Calculated properties

trigonal Sc2Ru3RhAl4 (space group P3m1) / r²SCAN / ΔE_f -0.53 eV/atom
Ca2TaO4F (space group Pnma) / HSE06 / ΔE_f -3.31 eV/atom